crystal; system; method; remark; core-level Ag 3d binding-energy shift (relative to Ag on Zn's site at charge -1) [eV]
zinc(II) oxide; silver–aluminum defect pair (Ag_Zn–Al_Zn), charge 0, atom: Ag with 4 O at 2.24 to 2.37 Å, part of the defect; PBEsol ΔSCF on r²SCAN geometries; such values missed their lab check, which had only other elements; 0.51